{"compound": "Hf₄C₃S", "space_group": "Cmmm, no. 65", "method": "DFT-r2SCAN", "K0 [GPa]": 221}
{"compound": "Sr₂SeI₂", "space_group": "R3̄m, no. 166", "system": "cell parameters taken from Sr₂TeI₂", "method": "r2SCAN+D3(BJ)", "K0 [GPa]": 8}